YNi4Al (space group Cmmm, No. 65); DFT (PBEsol); lowest optical phonon at the zone centre (negative if imaginary): 116.3 cm⁻¹